First-principles data

NNi₆Pd₂ (Fm3̄m) by DFT (r2SCAN) → imaginary part of the interband dielectric function at 3 eV 11, imaginary part of the interband dielectric function at 5 eV 6.6
Al₅La₃Ni (P6̄2m) by DFT (r2SCAN) → imaginary part of the interband dielectric function at 3 eV 14, imaginary part of the interband dielectric function at 5 eV 7.7
InIr₅Mg₆ (Cmmm) by DFT (r2SCAN) → imaginary part of the interband dielectric function at 0.5 eV 76, imaginary part of the interband dielectric function at 0.75 eV 58, imaginary part of the interband dielectric function at 1 eV 52, imaginary part of the interband dielectric function at 1.25 eV 34, imaginary part of the interband dielectric function at 1.5 eV 24, imaginary part of the interband dielectric function at 2 eV 19
As₂BaCePt₂ (P3̄m1) by DFT (r2SCAN) → imaginary part of the interband dielectric function at 3 eV 7.4, imaginary part of the interband dielectric function at 5 eV 6.7
Ag₂CaSc (P4/mmm) by DFT (r2SCAN) → imaginary part of the interband dielectric function at 0.5 eV 68, imaginary part of the interband dielectric function at 0.75 eV 31, imaginary part of the interband dielectric function at 1 eV 10, imaginary part of the interband dielectric function at 1.25 eV 9.8, imaginary part of the interband dielectric function at 1.5 eV 8.7, imaginary part of the interband dielectric function at 2 eV 9.0
Sb₅Se₈ (F4̄3m) by r2SCAN+rVV10 → imaginary part of the interband dielectric function at 3 eV 14, imaginary part of the interband dielectric function at 5 eV 8.7
Ba3Au3Zn8 (C2/m) by DFT (r2SCAN) → imaginary part of the interband dielectric function at 3 eV 8.1, imaginary part of the interband dielectric function at 5 eV 4.4
Au₂La₃Pd₇ (R3̄m) by DFT (r2SCAN) → imaginary part of the interband dielectric function at 0.5 eV 86, imaginary part of the interband dielectric function at 0.75 eV 48, imaginary part of the interband dielectric function at 1 eV 30, imaginary part of the interband dielectric function at 1.25 eV 30, imaginary part of the interband dielectric function at 1.5 eV 29, imaginary part of the interband dielectric function at 2 eV 20
La₂Ru₃Si₅ (Ibam) by DFT (r2SCAN) → imaginary part of the interband dielectric function at 0.5 eV 42, imaginary part of the interband dielectric function at 0.75 eV 33, imaginary part of the interband dielectric function at 1 eV 27, imaginary part of the interband dielectric function at 1.25 eV 23, imaginary part of the interband dielectric function at 1.5 eV 22, imaginary part of the interband dielectric function at 2 eV 17
Ca2GeN2 (P42/mbc) by DFT (r2SCAN) → imaginary part of the interband dielectric function at 3 eV 3.0, imaginary part of the interband dielectric function at 5 eV 6.0
C₂NbP₂Ti₃ (P3m1) by DFT (r2SCAN) → imaginary part of the interband dielectric function at 0.5 eV 47, imaginary part of the interband dielectric function at 0.75 eV 33, imaginary part of the interband dielectric function at 1 eV 30, imaginary part of the interband dielectric function at 1.25 eV 27, imaginary part of the interband dielectric function at 1.5 eV 24, imaginary part of the interband dielectric function at 2 eV 18
MnRhO4 (I41md) by r2SCAN+U → imaginary part of the interband dielectric function at 3 eV 6.4, imaginary part of the interband dielectric function at 5 eV 9.4
B₄RhTm (Pbam) by DFT (r2SCAN) → imaginary part of the interband dielectric function at 3 eV 14, imaginary part of the interband dielectric function at 5 eV 9.1
Sr2SnSb4 (P-4m2) by r2SCAN+rVV10 → imaginary part of the interband dielectric function at 3 eV 19, imaginary part of the interband dielectric function at 5 eV 7.9
Ag₄In₂Mg₃Zn₂ (P3̄m1) by DFT (r2SCAN) → imaginary part of the interband dielectric function at 0.5 eV 48, imaginary part of the interband dielectric function at 0.75 eV 44, imaginary part of the interband dielectric function at 1 eV 44, imaginary part of the interband dielectric function at 1.25 eV 40, imaginary part of the interband dielectric function at 1.5 eV 26, imaginary part of the interband dielectric function at 2 eV 30
OPtSc₃ (Cmcm) by DFT (r2SCAN) → imaginary part of the interband dielectric function at 3 eV 6.1, imaginary part of the interband dielectric function at 5 eV 8.2
Ag₃Au₂Zn₉ (C2/m) by DFT (r2SCAN) → imaginary part of the interband dielectric function at 0.5 eV 91, imaginary part of the interband dielectric function at 0.75 eV 68, imaginary part of the interband dielectric function at 1 eV 54, imaginary part of the interband dielectric function at 1.25 eV 43, imaginary part of the interband dielectric function at 1.5 eV 30, imaginary part of the interband dielectric function at 2 eV 20
HfZrTi (P-6m2) by DFT (r2SCAN) → imaginary part of the interband dielectric function at 3 eV 17, imaginary part of the interband dielectric function at 5 eV 7.4
AuPt₂Ru (R3̄m) by DFT (r2SCAN) → imaginary part of the interband dielectric function at 0.5 eV 138, imaginary part of the interband dielectric function at 0.75 eV 116, imaginary part of the interband dielectric function at 1 eV 75, imaginary part of the interband dielectric function at 1.25 eV 49, imaginary part of the interband dielectric function at 1.5 eV 35, imaginary part of the interband dielectric function at 2 eV 27
P₂Rh₈Y (C2/m) by DFT (r2SCAN) → imaginary part of the interband dielectric function at 0.5 eV 123, imaginary part of the interband dielectric function at 0.75 eV 88, imaginary part of the interband dielectric function at 1 eV 65, imaginary part of the interband dielectric function at 1.25 eV 49, imaginary part of the interband dielectric function at 1.5 eV 39, imaginary part of the interband dielectric function at 2 eV 27
CaLaZn₄ (F4̄3m) by DFT (r2SCAN) → imaginary part of the interband dielectric function at 0.5 eV 71, imaginary part of the interband dielectric function at 0.75 eV 38, imaginary part of the interband dielectric function at 1 eV 70, imaginary part of the interband dielectric function at 1.25 eV 66, imaginary part of the interband dielectric function at 1.5 eV 35, imaginary part of the interband dielectric function at 2 eV 19
Y3Ni7Si2 (R-3m) by DFT (r2SCAN) → imaginary part of the interband dielectric function at 0.5 eV 70, imaginary part of the interband dielectric function at 0.75 eV 54, imaginary part of the interband dielectric function at 1 eV 39, imaginary part of the interband dielectric function at 1.25 eV 28, imaginary part of the interband dielectric function at 1.5 eV 26, imaginary part of the interband dielectric function at 2 eV 19
CuC₅O₂N₂H₃Br (Pmc2₁) by r2SCAN+rVV10 → imaginary part of the interband dielectric function at 3 eV 0.82, imaginary part of the interband dielectric function at 5 eV 2.5
ordered In₀.₂Ga₀.₄Al₀.₄ (C2/m) by DFT (r2SCAN) → imaginary part of the interband dielectric function at 3 eV 15, imaginary part of the interband dielectric function at 5 eV 2.4
Au₄BiSb (F4̄3m) by DFT (r2SCAN) → imaginary part of the interband dielectric function at 3 eV 28, imaginary part of the interband dielectric function at 5 eV 6.1
IrNiSi₂ (Pmc2₁) by DFT (r2SCAN) → imaginary part of the interband dielectric function at 3 eV 15, imaginary part of the interband dielectric function at 5 eV 12
Ag₂MgZn₂ (P4/mbm) by DFT (r2SCAN) → imaginary part of the interband dielectric function at 0.5 eV 31, imaginary part of the interband dielectric function at 0.75 eV 27, imaginary part of the interband dielectric function at 1 eV 41, imaginary part of the interband dielectric function at 1.25 eV 44, imaginary part of the interband dielectric function at 1.5 eV 44, imaginary part of the interband dielectric function at 2 eV 32
La2GaGe2 (C2/m) by DFT (r2SCAN) → imaginary part of the interband dielectric function at 0.5 eV 37, imaginary part of the interband dielectric function at 0.75 eV 29, imaginary part of the interband dielectric function at 1 eV 23, imaginary part of the interband dielectric function at 1.25 eV 24, imaginary part of the interband dielectric function at 1.5 eV 20, imaginary part of the interband dielectric function at 2 eV 19
ordered CaGa₀.₂Al₀.₈Si (P6̄m2) by DFT (r2SCAN) → imaginary part of the interband dielectric function at 0.5 eV 21, imaginary part of the interband dielectric function at 0.75 eV 13, imaginary part of the interband dielectric function at 1 eV 14, imaginary part of the interband dielectric function at 1.25 eV 13, imaginary part of the interband dielectric function at 1.5 eV 8.6, imaginary part of the interband dielectric function at 2 eV 8.9
Co2Si3 (P-3m1) by DFT (r2SCAN) → imaginary part of the interband dielectric function at 0.5 eV 20, imaginary part of the interband dielectric function at 0.75 eV 18, imaginary part of the interband dielectric function at 1 eV 18, imaginary part of the interband dielectric function at 1.25 eV 17, imaginary part of the interband dielectric function at 1.5 eV 17, imaginary part of the interband dielectric function at 2 eV 16
B₂BaRh₃ (P6/mmm) by DFT (r2SCAN) → imaginary part of the interband dielectric function at 0.5 eV 27, imaginary part of the interband dielectric function at 0.75 eV 19, imaginary part of the interband dielectric function at 1 eV 19, imaginary part of the interband dielectric function at 1.25 eV 23, imaginary part of the interband dielectric function at 1.5 eV 21, imaginary part of the interband dielectric function at 2 eV 17
La₂Pt₄Sr₃Zn₂ (P3̄m1) by r2SCAN+rVV10 → imaginary part of the interband dielectric function at 3 eV 5.2, imaginary part of the interband dielectric function at 5 eV 6.3